Calculated properties

Ca2Au3Al2 in Cmcm, No. 63 by DFT (r2SCAN) -> ε_2 at 3 eV excluding the intraband (Drude) term 9.6, ε_2 at 5 eV excluding the intraband (Drude) term 5.3
AcFePuO6 in P312 by r2SCAN+U -> calculated direct gap E_g^dir 1.15 eV, calculated E_gap with SO coupling 0.80 eV